FeSbSe [P2_1/c, #14], +2.4% (001) biaxial strain
functional: PBEsol
volume per atom: 18 A^3/atom